crystal & space group & case & functional & remark & specific surface energy [J m⁻²] & lab value \\
\hline
(110) Co$_2$CuAl$_3$ surface & P4/mmm & film thickness 8.0 Å & hybrid DFT (HSE06) & doubtful: it includes the strain energy of another functional's geometry & 2.04 & - \\
Pd5Al2 & C2/c & (001) surface, 3.6 Å film & hybrid DFT (HSE06) & doubtful: it includes the strain energy of another functional's geometry & 1.57 & - \\
(110) MgPtNiAl surface & F$\bar{4}$3m & film thickness 8.5 Å & DFT (r2SCAN) & - & 1.34 & - \\
LaAs2 & P21/c & (001) surface, 15.2 Å film & DFT (PBEsol) & - & 1.03 & - \\
(110) YScPd$_2$ surface & Fm$\bar{3}$m & film thickness 7.1 Å & SevenNet-l3i5 (machine-learned potential) & - & 0.71 & - \\
(11$\bar{2}$0) CoNiAl$_6$ surface & R3m & film thickness 5.5 Å & DFT (PBEsol) & - & 1.32 & - \\
(001) RbBeF$_3$ surface & P2$_1$2$_1$2$_1$ & film thickness 6.3 Å & DFT (LDA) & doubtful: it includes the strain energy of another functional's geometry & 0.38 & - \\
(100) Ta$_5$Co surface & C2/m & film thickness 14.4 Å & hybrid DFT (HSE06) & doubtful: it includes the strain energy of another functional's geometry & 3.19 & - \\
(100) V$_5$Ir surface & Cmmm & film thickness 6.4 Å & PET-MAD-S 1.6 (machine-learned potential) & - & 2.84 & - \\
(010) Sc$_5$Sb$_4$Se surface & Immm & film thickness 8.6 Å & DFT (r2SCAN) & - & 0.57 & - \\
(010) V$_7$Ru$_5$ surface & Cmmm & film thickness 12.6 Å & HISS & doubtful: it includes the strain energy of another functional's geometry & 2.76 & - \\
(001) WCo$_8$ surface & I4/mmm & film thickness 5.2 Å & HSEsol & doubtful: it includes the strain energy of another functional's geometry & 2.29 & - \\
(10$\bar{1}$1) AlB2-type vanadium diboride surface & - & film thickness 15.6 Å & r2SCAN+D3(BJ)-ATM & - & 2.46 & - \\
(11$\bar{2}$0) CoNiCu$_3$ surface & R3m & film thickness 3.7 Å & HISS & doubtful: it includes the strain energy of another functional's geometry & 1.42 & - \\
(11$\bar{2}$0) MgCd$_2$STe$_2$ surface & P3m1 & film thickness 11.0 Å & DFT (LDA) & doubtful: it includes the strain energy of another functional's geometry & 0.38 & - \\
(110) AuCu$_4$ surface & I4/m & film thickness 12.4 Å & DFT (PBEsol) & - & 1.82 & Cu0.8Au0.2 (alloy): mean surface energy = 1.16 J/m² (1123 K) \\
In$_2$Se (indium(I) selenide) & P6$_3$/mmc & (0001) facet, film thickness 11.3 Å & r2SCAN+SOC & - & 0.21 & - \\
(100) ordered Ga$_{0.6}$Al$_{0.4}$P surface & C2 & film thickness 12.9 Å & DFT (r2SCAN) & - & 1.49 & - \\
(001) BaCuSn$_2$ surface & Cmcm & film thickness 9.2 Å & MS-PBEl & doubtful: it includes the strain energy of another functional's geometry & 0.65 & - \\
(100) AuAsTe surface & C2/m & film thickness 5.9 Å & MS0 & doubtful: it includes the strain energy of another functional's geometry & 0.24 & - \\
(010) MoPt$_2$Si$_2$Ge surface & Pmc2$_1$ & film thickness 9.3 Å & DFT (PBEsol) & - & 2.71 & - \\
(10$\bar{1}$0) YZrP$_2$ surface & R$\bar{3}$m & film thickness 11.0 Å & DFT (PBEsol) & - & 2.07 & - \\
(100) Sr$_5$CaZn$_6$ surface & Cmmm & film thickness 8.0 Å & HISS & doubtful: it includes the strain energy of another functional's geometry & 0.58 & - \\
scheelite LuNbO4 & I41/a & (001) surface, 8.1 Å film & hybrid DFT (HSE06) & - & 0.87 & - \\